DFT results

Within DFT (PBE), Ta<sub>2</sub>FeNiS<sub>2</sub> (tantalum iron nickel sulfide) (Pm, #6) is found to have a ΔE<sub>f</sub> of -0.36 eV/atom. Within r2SCAN+D3(BJ), ReTi2WS8 (Pmm2) is found to have a ΔE<sub>f</sub> of -1.10 eV/atom. Within WC, Ca<sub>2</sub>TiMnO<sub>6</sub> (calcium titanium manganese oxide) (P4/mmm, #123) (remark: not the ground state; doubtful: it includes the strain energy of another functional's geometry) is found to have a ΔE<sub>f</sub> of -2.97 eV/atom. YInN<sub>2</sub> (yttrium indium nitride) (P4/mmm, #123) was studied in DFT-LDA, where its ΔE<sub>f</sub> equals -1.23 eV/atom.